2H-tungsten disulfide, N_S, 2H polytype, at the measured lattice, charge -1 by r²SCAN (remark: such values missed their lab check, which had only other elements) => initial-state W 4f binding-energy shift from the perfect crystal (mean over 3 atoms 2.0 Å from the defect's centre) -0.47 eV, initial-state S 2p binding-energy shift from the perfect crystal (one atom 2.8 Å from the defect's centre) -0.60 eV, initial-state S 2p binding-energy shift from the perfect crystal (mean over 6 atoms 3.1 Å from the defect's centre) -0.51 eV, initial-state W 4f binding-energy shift from the perfect crystal (mean over 3 atoms 3.8 Å from the defect's centre) -0.40 eV, initial-state S 2p binding-energy shift from the perfect crystal (mean over 2 atoms 4.0 Å from the defect's centre) -0.20 eV
2H-tungsten diselenide, Cl_Se-P_Se associate, 2H polytype, at the measured lattice, charge 0 by r²SCAN (remark: such values missed their lab check, which had only other elements) => initial-state W 4f binding-energy shift from the perfect crystal (mean over 3 atoms 1.9 Å from the defect's centre) 0.06 eV, initial-state Se 3d binding-energy shift from the perfect crystal (mean over 5 atoms 3.7 Å from the defect's centre, the lower in value of 2 sorts there) -0.01 eV, initial-state Se 3d binding-energy shift from the perfect crystal (mean over 6 atoms 3.7 Å from the defect's centre, the higher in value of 2 sorts there) 0.05 eV